First-principles data

We ran DFT-r2SCAN on WIn2AsO8 in Cmmm and found that its calculated density is 7.296 g/cm³, its average nearest-neighbor distance is 1.941 angstrom, its unit-cell parameter a is 6.596 angstrom, its b lattice parameter is 6.853 angstrom, its c lattice constant is 6.207 angstrom and its ⟨dNN⟩ (As site, 6-fold coordination) is 1.925 angstrom. When Ca3Pd2 in Immm is calculated with DFT-PBEsol, the calculated density is 4.495 g/cm³, the average nearest-neighbor distance is 2.883 angstrom, the unit-cell parameter a is 4.390 angstrom, the b lattice parameter is 6.295 angstrom, the c lattice constant is 8.905 angstrom and the ⟨dNN⟩ (Pd site, 9-fold coordination) is 3.035 angstrom. When ordered Mg0.4Zn0.6Te in Imm2 is calculated with DFT-r2SCAN, the calculated density is 4.793 g/cm³, the average nearest-neighbor distance is 2.677 angstrom, the unit-cell parameter a is 4.412 angstrom, the b lattice parameter is 22.22 angstrom, the c lattice constant is 6.238 angstrom and the ⟨dNN⟩ (Te site, 4-fold coordination) is 2.710 angstrom. We ran DFT-PBEsol on Au6Bi3Te2Se in Cm and found that its calculated density is 12.49 g/cm³, its average nearest-neighbor distance is 2.743 angstrom, its unit-cell parameter a is 7.205 angstrom, its b lattice parameter is 12.50 angstrom, its c lattice constant is 6.770 angstrom and its interaxial angle β in the conventional cell is 110.9 °.